Calculations on tetragonal YFeC [P4₂/mmc, #131] with DFT (PBEsol) yield a density of 5.82 g/cm³, an energy above competing phases of 83 meV/atom and a states at Fermi level of 0.86 per eV per atom. Calculations on monoclinic Cs₂K₂LiInSn₃ [Cc, #9] with DFT (r2SCAN) yield a volume of 41.0 Å³ per atom.